Formula; Space group; Functional; Remark; Result
Sn3PbTe4; Pm-3m; LDA; -; ΔE_mix vs. Fm-3m PbTe and Fm-3m SnTe 4.977 meV per atom
In4Bi3SbS4; P1; HSE06+D3(BJ); doubtful: it relaxed to a cell whose proportions differ from the given one's by over 8%; calculated VBM–CBM gap 1.0 eV
CsBrF2; Pnnm; GGA-PBEsol; -; "mh* (harmonic average over directions) 2.866 mₑ; G_Hill 3.61 GPa; Young's modulus E in the Hill approximation 9.81 GPa; largest normal-mode wavenumber at the simulation cell's Brillouin-zone center 450.3 cm^-1; ν_VRH 0.360; longitudinal wave velocity of the polycrystalline aggregate 2.080 km s⁻¹"
K3CuAg2C6; C2/m; GGA-PBEsol; doubtful: it relaxed to a cell whose proportions differ from the given one's by over 8%; "mean clamped-ion dielectric constant 3.673; n_avg (long-wavelength limit, mean over directions) 1.917"
SrNiGaGe2; I4mm; r²SCAN; -; "calculated density 6.297 g/cc; mean distance to the closest neighbouring atom 2.557 Å; a-axis lattice constant 4.360 Å; lattice parameter c 10.03 Å; average Ga-site bond length (5 nearest neighbors) 2.657 Å"
MgZn2Cl6; C2/m; HSE06+D3(BJ); without LO-TO splitting; highest phonon wavenumber at q = 0 (without LO–TO splitting) 341 cm^-1
BaRh; P63/mmc; GGA-PBEsol; -; "density of states N(E) averaged over approximately EF ± 0.2 eV 0.629 states/eV per atom; ⟨vF⟩ 5.240 10⁵ m/s; G_Hill 16.35 GPa; Young's modulus E in the Hill approximation 44.46 GPa; C11 67.03 GPa; C12 35.41 GPa"
HfMoSi4C6; Pmm2; MACE-MPA-0 (machine-learned potential); -; lowest ω_opt(Γ) (< 0 if imaginary) -32.99 cm^-1